r2SCAN+D3(BJ) predicts that a P atom occupying a Se lattice site (site 2 of 7) in W₄SSe₇ (space group #6) (1 in every 14 substituted) has an energy of substitution of 1.29 eV.

r2SCAN+D3(BJ) gives a Cl atom occupying a Se lattice site (site 2 of 7) in Pt₃TiSSe₇ (space group #6) (1 in every 14 substituted) an energy of substitution of 0.54 eV.

MACE-MPA-0+D3(BJ) (machine-learned potential) predicts that a Cl atom occupying an O lattice site (site 2 of 4) in Ti₂ZrHfO₈ (space group #35) (1 in every 16 substituted) has an energy of substitution of 2.68 eV.

PBEsol predicts that an In atom occupying a Cd lattice site in cadmium tin phosphide (CdSnP₂) (space group #160) (1 in every 7 substituted) has an energy of substitution of -0.34 eV.

r2SCAN predicts that a Zr atom occupying a Nb lattice site in M-yttrium niobate (1 in every 4 substituted) has an energy of substitution of 1.03 eV.

SCAN predicts that Sb substituting for S (site 1 of 2) in MoSeS (space group P-3m1) (1 in 12) (remark: doubtful: it includes the strain energy of another functional's geometry) has an energy of substitution of 2.41 eV.

PBE+D3 gives a Na atom occupying a Li lattice site in α-lithium oxide (1 in every 16 substituted) (remark: doubtful: it includes the strain energy of another functional's geometry) an energy of substitution of 1.69 eV.

r2SCAN+D3(BJ) gives a Ga atom occupying a Sn lattice site in SnSi₃C₄ (space group #215) (1 in every 8 substituted) an energy of substitution of -0.16 eV.

PBEsol gives As substituting for Se in a sheet of Ge2S3Se (1 in 6) (remark: doubtful) an energy of substitution of 1.00 eV.

PBE predicts that a Cd atom occupying a Ga lattice site (site 1 of 2) in AlGa₂InO₆ (space group #8) (1 in every 6 substituted) (remark: doubtful: it includes the strain energy of another functional's geometry) has an energy of substitution of 4.21 eV.

PBE gives Pb substituting for Pt in Fe6PtPd (space group P4/mmm) (1 in 4) an energy of substitution of 1.95 eV.

LDA gives a Mn atom occupying a Co lattice site in Al₆Co (space group #139) (1 in every 5 substituted) (remark: doubtful: it includes the strain energy of another functional's geometry) an energy of substitution of 1.00 eV.

PBEsol gives an Al atom occupying a Si lattice site in Ni₂YSi₂ (space group #139) (1 in every 10 substituted) an energy of substitution of 1.00 eV.

r2SCAN predicts that Nb substituting for Ta in TaW2MoN4 (space group P-3m1) (1 in 4) has an energy of substitution of -0.27 eV.

PET-OMat-S (machine-learned potential) predicts that a Mo atom occupying a Re lattice site in ReTa (space group #65) (1 in every 16 substituted) has an energy of substitution of -0.05 eV.

SevenNet-l3i5 (machine-learned potential) gives Fe substituting for Ru in B2 RuAl (space group Pm-3m) (1 in 16) an energy of substitution of 0.80 eV.

r2SCAN gives an In atom occupying a Nb lattice site in NbSnS₄ (space group #156) (1 in every 4 substituted) (remark: doubtful: it includes the strain energy of another functional's geometry) an energy of substitution of 1.79 eV.

r2SCAN gives a Cd atom occupying an In lattice site in In₂Ba₃O₅F₂ (space group #139) (1 in every 4 substituted) (remark: doubtful: it includes the strain energy of another functional's geometry) an energy of substitution of 2.88 eV.

r2SCAN gives a Ge atom occupying a Bi lattice site (site 2 of 2) in FeRuBi₂O₆ (space group #146) (1 in every 6 substituted) (remark: not the ground state; doubtful: it includes the strain energy of another functional's geometry) an energy of substitution of 0.73 eV.

vdW-DF-C09 gives a Ge atom occupying a Sc lattice site in Ga₂ScInO₆ (space group #146) (1 in every 4 substituted) (remark: doubtful: it includes the strain energy of another functional's geometry) an energy of substitution of 6.76 eV.

PBEsol gives a Hg atom occupying a Ga lattice site in Ga₂CuInO₄ (space group #187) (1 in every 8 substituted) an energy of substitution of 5.67 eV.

revPBE gives a Ta atom occupying a Hf lattice site in tetragonal hafnium oxide (1 in every 8 substituted) (remark: doubtful: it includes the strain energy of another functional's geometry) an energy of substitution of 3.42 eV.

PBE gives a Te atom occupying a Se lattice site (site 2 of 3) in W₂SSe₃ (space group #156) (1 in every 12 substituted) (remark: doubtful: it includes the strain energy of another functional's geometry) an energy of substitution of 0.79 eV.

PET-MAD-S 1.6 (machine-learned potential) predicts that a S atom occupying a Se lattice site (site 3 of 3) in a sheet of arsenic triselenide (As₂Se₃) (1 in every 18 substituted) has an energy of substitution of -0.06 eV.